Simulation summary

The ligand transfer F* + SnCl4 → Cl* + SnFCl3, which hands Cl to a top Zn atom (originally bonded to 5 F) on (110) surface of ZnF2 (cell area 1.65 nm²) was studied in r²SCAN+rVV10, where its Bader charge of the reacting Zn atom in the activated complex equals 1.46 e, its Bader charge of the reacting F atom in the activated complex equals -0.77 e, its Bader charge of the reacting Sn atom in the activated complex equals 2.32 e and its Bader charge of the reacting Cl atom in the activated complex equals -0.61 e.